Computed values

With ωB97X-D3(BJ), we obtain for the transition state of the gas-phase silylation IrH(CO)4 + Si2H6 → Ir(SiH3)(CO)4 + SiH4 (singlet path) a Mayer bond order (MBO) of the additional H–Si bond linking the reactants of 0.17 and a Σq_Hirshfeld (atoms of reactant 1) of 0.40 e.